We ran PBE+U on V2Ti2O7 in Ima2 and found that its maximum local spin moment is 1.930 Bohr magnetons.
We ran PW91 on a sheet of Mn2P2S3Te3 (+2% biaxial strain in its plane) (remark: doubtful) and found that its work function Φ is 4.84 eV.
We ran MS2 on MnFe3 in P2/m (+3.38% shear strain between [001] and [010]) and found that its calculated band-gap energy is 0.00 eV.
We ran PBE on MgSiAs2 in P3m1 and found that its atomic volume is 24.8 A^3/atom.